- baddeleyite-type HfO2, Si_{Hf}–Ta_{Hf} center, lowest-energy configuration for each charge state: r²SCAN (remark: not checked against measurements) relaxation volume of the defect with charge 0 0.0 Å^3
- C (Fd-3m, cubic), Mg_{C}–N_{C} center, lowest-energy configuration for each charge state: r²SCAN relaxation volume of the defect with charge 0 10.1 Å^3, (dE_f/dε_∥)_min over orientations, (001) biaxial strain, tension positive, q = 0 -542 meV/%, biaxial strain coefficient of the defect formation energy ((001) plane, tensile positive), highest value over all orientations, charge state 0 -490 meV/%, strain derivative of the defect formation energy for uniaxial stress along [110] (tensile strain positive), charge state 0, minimum over defect orientations -279 meV/%, maximum ∂E_form/∂ε over orientations, uniaxial tension along [110] with lateral relaxation, charge state 0 -216 meV/%
- AlN, Sc_{Al}–N_{i} center, lowest-energy configuration for each charge state: HSE (remark: not checked against measurements) relaxation volume for q = +1, EF at the VBM 17.6 Å^3, relaxation volume for q = +1, EF at the CBM 24.6 Å^3, strain derivative of the defect formation energy, dE_f/dε, for biaxial tension in the (001) plane, q = +1, EF at the VBM -389 meV/%, dE_f/dε for uniaxial stress ∥ [100] (ε > 0 in tension, q = +1, EF = E_VBM, min. over orientations) -172 meV/%, strain coefficient of the formation energy (tension positive) for uniaxial loading along [100] with free lateral relaxation, most positive over orientations, charge +1, Fermi level at EV -69 meV/%
- beta-Ga2O3, Be_{Ga}–Li_{Ga} center, lowest-energy configuration for each charge state: HSE (remark: not checked against measurements) relaxation volume of the defect with charge 0 -1.0 Å^3
- 4H-SiC, Ge_{Si}–V_{C} center, lowest-energy configuration for each charge state: HSE (remark: not checked against measurements) relaxation volume of the defect with charge 0 0.4 Å^3, slope of the defect formation energy versus biaxial strain in the (001) plane (tensile positive) for charge state 0 8 meV/%, strain derivative of the defect formation energy for uniaxial stress along [100] (tensile strain positive), charge state 0, minimum over defect orientations -54 meV/%, maximum ∂E_form/∂ε over orientations, uniaxial tension along [100] with lateral relaxation, charge state 0 117 meV/%
- GaN, Fe_{Ga}–Li_{i} center, lowest-energy configuration for each charge state: HSE (remark: not checked against measurements) relaxation volume for q = +1, EF at the VBM 5.9 Å^3, relaxation volume for q = +1, EF at the CBM 12.0 Å^3, strain derivative of the defect formation energy, dE_f/dε, for biaxial tension in the (001) plane, q = +1, EF at the VBM -146 meV/%, dE_f/dε for uniaxial stress ∥ [100] (ε > 0 in tension, q = +1, EF = E_VBM, min. over orientations) -51 meV/%, strain coefficient of the formation energy (tension positive) for uniaxial loading along [100] with free lateral relaxation, most positive over orientations, charge +1, Fermi level at EV -47 meV/%
- bcc Fe, Ge_{Fe} center: RPBE (remark: this method missed its lab check) relaxation volume ΔV_rel 5.0 Å^3, slope of the defect formation energy versus biaxial strain in the (110) plane (tensile positive) -62 meV/%, formation energy change per unit tensile strain under [100] uniaxial stress -16 meV/%
- quartz-type GeO2, Al_{Ge}–Y_{Ge} center, lowest-energy configuration for each charge state: HSE (remark: the pair may not be bound; not checked against measurements) relaxation volume for q = -2, EF at the VBM 24.6 Å^3, relaxation volume for q = -2, EF at the CBM 6.7 Å^3, strain derivative of the defect formation energy, dE_f/dε, for biaxial tension in the (001) plane, q = -2, EF at the VBM -107 meV/%, dE_f/dε for uniaxial stress ∥ [100] (ε > 0 in tension, q = -2, EF = E_VBM, min. over orientations) -60 meV/%, strain coefficient of the formation energy (tension positive) for uniaxial loading along [100] with free lateral relaxation, most positive over orientations, charge -2, Fermi level at EV -3 meV/%
- m-ZrO2, Mg_{Zr}–Ti_{Zr} center, lowest-energy configuration for each charge state: r²SCAN (remark: not checked against measurements) relaxation volume for q = -2, EF at the VBM -2.7 Å^3, relaxation volume for q = -2, EF at the CBM -2.9 Å^3, strain derivative of the defect formation energy, dE_f/dε, for biaxial tension in the (001) plane, q = -2, EF at the VBM 62 meV/%, formation energy strain slope, uniaxial tension ∥ [100], q = -2, EF − E_VBM = 0 -56 meV/%
- A-La2O3, Al_{La}–Hf_{La} center, lowest-energy configuration for each charge state: HSE (remark: not checked against measurements) relaxation volume for q = +1, EF at the VBM -8.6 Å^3, relaxation volume for q = +1, EF at the CBM -7.8 Å^3, strain derivative of the defect formation energy, dE_f/dε, for biaxial tension in the (001) plane, q = +1, EF at the VBM 376 meV/%, dE_f/dε for uniaxial stress ∥ [100] (ε > 0 in tension, q = +1, EF = E_VBM, min. over orientations) 57 meV/%, strain coefficient of the formation energy (tension positive) for uniaxial loading along [100] with free lateral relaxation, most positive over orientations, charge +1, Fermi level at EV 68 meV/%
- TiB2 (P6/mmm), interstitial F, most stable site, F next to 1 B and 3 Ti: r²SCAN (remark: rough, from a coarse k-mesh) relaxation volume ΔV_rel 11.3 Å^3
- α-quartz SiO2 (P3221), C on Si's site next to interstitial Na, in its lowest form at each charge: r²SCAN (remark: the pair may not be bound; not checked against measurements) relaxation volume for q = +2, EF at the VBM -0.3 Å^3, relaxation volume for q = +2, EF at the CBM 29.5 Å^3
- bixbyite In2O3 (Ia-3, cubic), vanadium at an interstitial site, at the lowest point of the migration energy curve: HSE (remark: not checked against measurements) relaxation volume for q = +3, EF at the VBM 11.3 Å^3, relaxation volume for q = +3, EF at the CBM 29.1 Å^3
- rhombohedral LaAlO3, Mg_{Al}–Si_{Al} center, lowest-energy configuration for each charge state: HSEsol (remark: rough, as the host's stress is far from linear; not checked against measurements) relaxation volume of the defect with charge 0 1.9 Å^3, slope of the defect formation energy versus biaxial strain in the (001) plane (tensile positive) for charge state 0 -43 meV/%, strain derivative of the defect formation energy for uniaxial stress along [100] (tensile strain positive), charge state 0, minimum over defect orientations -15 meV/%, maximum ∂E_form/∂ε over orientations, uniaxial tension along [100] with lateral relaxation, charge state 0 6 meV/%
- theta-Al2O3 (C2/m), N on O's site next to Si on Al's site, in its lowest form at each charge: r²SCAN (remark: the pair may not be bound; not checked against measurements) relaxation volume for q = +2, EF at the VBM 2.5 Å^3, relaxation volume for q = +2, EF at the CBM 16.9 Å^3, strain derivative of the defect formation energy, dE_f/dε, for biaxial tension in the (001) plane, q = +2, EF at the VBM -217 meV/%, formation energy strain slope, uniaxial tension ∥ [100], q = +2, EF − E_VBM = 0 -128 meV/%
- Nb2N (P-31m, trigonal), F_{i} center, a further low-energy site, F surrounded by 6 Nb and 2 N, offset 2.17 Å from the closest undisplaced Nb position: r²SCAN (remark: rough, from a coarse k-mesh) relaxation volume ΔV_rel 5.9 Å^3